Simulation summary

At the PBEsol level, Ti2Ge (I4/mcm) shows a formation energy of -0.63 eV/atom.

At the PBEsol level, CrNb2AlC3 (R3m) shows a formation energy of -0.27 eV/atom.

According to PBEsol, ordered ZnS0.5Se0.25Te0.25 (P4/mmm) has a formation energy of -0.34 eV/atom.

At the r2SCAN level, Ag4Cu2Sn2SOTe6 (Cm) shows a formation energy of -0.21 eV/atom.

At the PBEsol level, Gd6CoTe2 (P-62m) shows a formation energy of -0.73 eV/atom.

At the r2SCAN level, Sc4TaP5 (Immm) shows a formation energy of -1.48 eV/atom.

At the PBEsol level, CuMnCl3I (P1) shows a formation energy of -0.69 eV/atom.

At the r2SCAN level, CoAu2Cu3Sn6 (P3m1) shows a formation energy of -0.03 eV/atom.

At the PBEsol level, La5Lu3Sb8 (R-3m) shows a formation energy of -1.15 eV/atom.

According to AM05, Ba2HfMoO6 (Fm-3m) (remark: doubtful: it includes the strain energy of another functional's geometry) has a formation energy of -2.81 eV/atom.

According to LDA, B5AlN4P2 (R3) (remark: doubtful: it includes the strain energy of another functional's geometry) has a formation energy of -0.79 eV/atom.

According to MACE-MPA-0 (machine-learned potential), Ca3Zn2CdS3Se3 (Cm) has a formation energy of -1.27 eV/atom.

At the PBE+U level, TmFeGe2O7 (C2/m) shows a formation energy of -2.50 eV/atom.

According to PET-OMat-S+D3(BJ) (machine-learned potential), Sn2PtS6 (P-3m1) has a formation energy of -0.52 eV/atom.

According to HSE06, Au3NbTe4 (P-42m) (remark: doubtful: it includes the strain energy of another functional's geometry) has a formation energy of -0.15 eV/atom.

At the PET-OMat-S (machine-learned potential) level, LaZrN2 (P4/mmm) shows a formation energy of -1.34 eV/atom.

At the rSCAN level, HfNi2As2 (I4/mmm) (remark: doubtful: it includes the strain energy of another functional's geometry) shows a formation energy of -0.46 eV/atom.

According to PBEsol, In2SnSe3 (P21/m) (remark: doubtful: it includes the strain energy of another functional's geometry) has a formation energy of -0.42 eV/atom.

According to r2SCAN+D3(BJ)-ATM, C17H15AsO4 (P1) has a formation energy of -0.19 eV/atom.

At the revTPSS level, Hg5SSeTe3 (R3m) (remark: doubtful: it includes the strain energy of another functional's geometry) shows a formation energy of -0.09 eV/atom.

According to HSE06, Mg2Pt9Ru (P4/mmm) has a formation energy of -0.45 eV/atom.

According to HSE06, Ba2Pd6GeAs (R-3m) has a formation energy of -0.84 eV/atom.

At the MS1 level, MgAg2GeSe4 (Ama2) (remark: doubtful: it includes the strain energy of another functional's geometry) shows a formation energy of -0.46 eV/atom.

At the r2SCAN level, Ga5N3Se3 (Pmm2) shows a formation energy of -0.48 eV/atom.